Computed values

Within PBE, a (10-10) slab of FeBC in P63mc, #186 (7.1 Å thick) is found to have a surface energy of 2.00 J/m².

ZrHf2S2Se4 in Cm, #8 was studied in TPSS (remark: doubtful: it includes the strain energy of another functional's geometry), where its formation energy equals -1.46 eV per atom.

An isolated sheet of ordered Al0.25Ga0.75Te was studied in r2SCAN, where its electron affinity equals 3.83 eV.

Within r2SCAN, a neutral vacancy on the Al sublattice (site 3 of 5) in ordered AlP0.4As0.6 in R3m, #160 (70-atom host supercell) is found to have a net spin moment of the cell of 3 μB and a largest spin moment on one atom of 0.310 μB.